niobia (I4/mmm)
functional: AM05
formation energy: -2.61 eV/atom
experiment: Nb2O5 (phase not stated): formation enthalpy -463.2 kcal/mol (298 K)

Mn3CoSi4 (R3)
functional: DFT-PBE
formation energy: -0.49 eV/atom

rock-salt TiC (Fm-3m)
functional: rSCAN
formation energy: -1.03 eV/atom
experiment: formation enthalpy -184.6 kJ/mol (NaCl type, 293 K)

Hf2Si3C5 (P3m1)
functional: SCAN
formation energy: -0.22 eV/atom

Hf6AlSiC4 (P-6m2)
functional: r²SCAN+rVV10
remark: doubtful: it includes the strain energy of another functional's geometry
formation energy: -0.99 eV/atom

zirconium orthogermanate (Cmmm)
functional: DFT-PBE
formation energy: -2.44 eV/atom

Pt3Cu3Si2 (Pmmm)
functional: PET-OMat-S (machine-learned potential)
formation energy: -0.29 eV/atom

GaAl3O6 (R3)
functional: DFT-PBE
remark: doubtful: it includes the strain energy of another functional's geometry
formation energy: -2.82 eV/atom

KVAs (P4/nmm)
functional: DFT-PBEsol
formation energy: -0.35 eV/atom

Li2AlBZrO6 (R3m)
functional: DFT-r2SCAN
remark: doubtful: it includes the strain energy of another functional's geometry
formation energy: -2.70 eV/atom

YPdGe (F-43m)
functional: DFT (LDA)
formation energy: -0.82 eV/atom

TaMoS2Se2 (P-6m2)
functional: PBE+D3(BJ)
formation energy: -0.86 eV/atom

C11b FeAl2
functional: MACE-MPA-0 (machine-learned potential)
formation energy: -0.35 eV/atom
experiment: FeAl2 (P-1): formation enthalpy -81.46 kJ/mol (298 K)

AlB2As3 (P-6m2)
functional: PBE+D3(BJ)
formation energy: 0.29 eV/atom

LuCdSn (F-43m)
functional: optB88-vdW
formation energy: -0.11 eV/atom

AuAlOSe (R3m)
functional: PBE+D3
remark: doubtful: it includes the strain energy of another functional's geometry
formation energy: -1.10 eV/atom